Within r²SCAN+rVV10, a free-standing (0001) film of 4 cation layers cut from hexagonal (P-3m1) La2O3 (indexed on a 3.9 × 3.9 × 6.1 Å cell, 2×2 cell, with 3 HF taken up on each face per 53 Å² cell) (remark: not checked against measurements; the film left that phase as it relaxed, and what it became depends on the search; the phase may yet survive in DFT; sensitive to the arrangement of H) is found to have a magnitude of the difference between its faces' vacuum levels of 0.00 eV.

Within r²SCAN on r²SCAN+rVV10 geometries, a freestanding (-111)-oriented monoclinic Hf<sub>0.5</sub>Zr<sub>0.5</sub>O<sub>2</sub> (P21/c) thin film with a thickness of 5 cation layers (Hf/Zr/Hf/Zr plane sequence, 4 O replaced per side per 44 Å² cell, with 2 F for every O removed) (remark: not checked against measurements) is found to have a magnitude of the difference between its faces' vacuum levels of 0.03 eV.